First-principles data

At the r2SCAN with semicore states level, an O atom (bonded to 1 In, 1 Ga and 1 Zn at 1.84 to 2.07 Å) in amorphous In-Ga-Zn oxide (In:Ga:Zn = 1:3:2) (defect-free, quenched sample 4) (remark: such values missed their lab check; a learned potential made the glass) shows a ¹⁷O QCC (C_Q) of 5.00 MHz.
At the harmonic transition-state theory on rev-vdW-DF2 level, the surface reaction N2(ad) → 2 N(ad) on Mo(110) with coadsorbed CN (5.3 nm⁻²) (1.12 nm² surface supercell) (remark: this method missed its lab check on clean surfaces' barriers; the layer rearranges into a higher form than its reference, and a lower one may exist; any barrier to entering the layer is left out) shows a log10(reaction probability per collision from the gas) at 300 °C, site blocking by the layer ignored of -3.9.
According to CCSD(T)//ωB97X-D3(BJ), vapor-phase SiF(NCO) splitting into neutral SiF and NCO fragments (remark: not checked against measurements) has a BDE at 0 K of 4.93 eV.
At the HSE06 level, the Zn-Zn pair (Zn(Si)–Zn(Si)) in diamond cubic Si [Fd-3m] (charge 0, spin 1, about D3d symmetry, nucleus: Si with 4 Si at 2.35 to 2.36 Å, 5.87 Å from the atom with the most spin, mean of 12 alike) (remark: the ground state is unsure; probably depends on the cell's size) shows a spin density integrated over the atom's Voronoi cell of 0.006 electrons and a site-projected net spin of p character (PAW sphere) of 0.003 electrons.
According to transition-state theory on r2SCAN+rVV10, the reaction Ru(cymene)(chd) → C16H21Ru* + H* (by C-H scission; Ru(cymene)(chd) = (1,3-cyclohexadiene)(p-cymene)ruthenium) at a full inhibitor layer of butanethiol (bound by BuSH → C4H9S* + ½ H2; 5.7 per nm²) on clean Ru(0001) surface (10 Pa gas pressure, 1.57 nm² cell) (remark: not checked against measurements; from a constrained structure, not a true saddle; with estimated vibrations) has an Arrhenius activation energy at 250 °C, relative to the adsorbed state of 6.36 eV, a log10(ν / s⁻¹) of the reaction out of the adsorbed state at 250 °C of 12.3, a log10(k/s⁻¹) from the adsorbed state at 250 °C of -49.0 and a log10 γ (γ = reaction probability per collision) at 250 °C of -62.6.
According to harmonic transition-state theory on RPBE//rev-vdW-DF2, Mo(NH2)(CO)* dissociation to Mo(CO)* + NH2* on β-Mo2N(001) (Mo/N termination) has a base-10 logarithm of the forward reaction rate constant in s⁻¹ at 200 °C of 1.4, a base-10 logarithm of the forward reaction rate constant in s⁻¹ at 300 °C of 3.5, a base-10 logarithm of the forward reaction rate constant in s⁻¹ at 400 °C of 4.9 and a log10 of the backward rate constant in site⁻¹ s⁻¹ at 300 °C and unit coverages of 10.2.
According to HSE06 on r2SCAN geometries, an O atom (bonded to 2 In and 2 Ga; 2.97 Å from the defect) at an O vacancy (charge +2; the missing O was bonded to 3 In and 1 Ga; nearest metals Ga at 2.1 Å, In at 2.5 Å, In at 2.5 Å, In at 2.6 Å and Zn at 2.8 Å) in a-InGaZnO (In:Ga:Zn = 4:1:1) (remark: such values missed their lab check; a learned potential made the glass) has a ¹⁷O QCC (C_Q) of -3.46 MHz.
At the HSE06 on r2SCAN geometries level, an O atom (bonded to 4 Zn at 1.94 to 2.21 Å) in amorphous Ga-Zn oxide (Ga:Zn = 1:5) (defect-free, quenched sample 2) (remark: such values missed their lab check; a learned potential made the glass) shows a ¹⁷O QCC (C_Q) of 2.61 MHz.